* hexagonal LaNiSb (P6₃/mmc, #194): mBEEF density of states within about 0.4 eV of the Fermi level 0.507 states/eV per atom
* trigonal Pt₅Cu₇ (P3m1, #156), Li_Cu center (site 6 of 7), 14.3% Li: DFT-r2SCAN density of states within about 0.4 eV of the Fermi level 0.449 states/eV per atom
* tetragonal V₆MoFe (P4/mmm, #123): DFT-r2SCAN density of states within about 0.4 eV of the Fermi level 1.042 states/eV per atom
* tetragonal SrGa₂Al₆ (P4/mmm, #123): WC density of states within about 0.4 eV of the Fermi level 0.418 states/eV per atom